DFT results

Q: What does PBEsol ΔSCF on r2SCAN geometries give for the B–B complex (B_Mg–B_Mg) in magnesium oxide (MgO) [No. 225] (charge +2, atom: Mg with 6 O at 2.00 to 2.19 Å and 1 B at 2.41 Å, 2.4 Å from the defect) (remark: such values missed their lab check, which had only other elements; the frozen core may make Mg's shifts 10 to 20% too large)?
A: The Mg 2p XPS chemical shift relative to the defect-free host is 0.91 eV.